Mo Σ13(510) GB with interstitial S at site 1 | LDA (CP2K, unrelaxed, minimal basis) | specific resistance 0.511 fΩ m²
a Σ5(210) grain boundary in Cu with S in hole 1 and its roomy atom taken out, in a 2-fold cell | r2SCAN (CP2K, on a learned potential's structure) | specific resistance 0.775 fΩ m²